First-principles data

formula & system & functional & remark & result \\
\hline
Hf$_{2}$Si$_{2}$O$_{5}$N$_{2}$ (amorphous) & reaction Hf-O + H2 → Hf-H + H-O of one molecule with one Hf-O bond, for one 2.21 Å Hf–O bond chosen for its low-energy transition state, attacked Hf coordinated by 6 O, leaving O by 3 Hf, Hf–O–Hf angles 99° and 137° to that bond & r²SCAN+rVV10 & this method missed its lab check on reaction energies; a learned potential made the glass; other bonds change too; the search is unsure in glasses with a metal; the attacked bond doesn't fully break & energy change on reaction, starting from the free gas and the gas-free glass (negative when favoured) 0.18 eV \\
elementary step Pt(CH$_{3}$)(CO)$_{2}$* + * → Pt(CH$_{3}$)(CO)* + CO* on Pt(111) & - & r²SCAN+rVV10//rev-vdW-DF2 & this method puts whole depositions too far uphill; a ligand is bound by another atom than usual & reaction energy at infinite separation of the adsorbed species -0.32 eV \\
hydrogenated amorphous silicon, with 10% H (modelled as H12Si108) & reaction Si-H + NH3 → Si-NH2 + H2 of one molecule with one Si-H bond, at one 1.5 Å bond picked for a low transition state, with the attacked Si bonded to H at 1.50, Si at 2.32, Si at 2.36 and Si at 2.37 Å, and the leaving H to 1 Si & r²SCAN on r²SCAN+rVV10 geometries & the same calculation in r2SCAN+rVV10 missed its lab check on reaction energies; a learned potential made the glass; some cells of the glass have a lower form & reaction energy ΔE (from the isolated molecule and bare glass, byproduct released as gas, negative if favorable) -0.19 eV \\
adsorbate-free Cu(111) & reaction F* + SiF3* → SiF4 (ligand's removal by a reducing agent's fragment; following SiF4 → SiF3* + F*; the grafted Si is bonded to two Cu of the surface), surface cell area 0.88 nm² & RPBE//r²SCAN+rVV10 & not checked against measurements & energy change of reaction, final state = separated products -1.56 eV; E$_{rxn}$, adsorbed final state, no desorption 0.10 eV \\